First-principles data

At the HSE06 level, ScAgSe₂ [C2/m, No. 12] shows a computed band gap of 2.0 eV.

According to PBEsol, beta-moly disilicide [P6₂22, No. 180] (+3.6% shear strain between [1-100] and [0001]) has an energy relative to the unstrained cell of 7.953 meV/atom and a shear stress of 5.321 GPa.

At the rev-vdW-DF2 level, Sr₃ZnIn₂ [P4/mmm, No. 123] (on the lattice of Sr3MgIn2) shows a density of states within about 0.2 eV of the Fermi level of 0.672 states/eV per atom.

At the LDA level, Ru₂Si [Fm3̄m, No. 225] (at 8 GPa) shows a volume of 14 Å³/atom.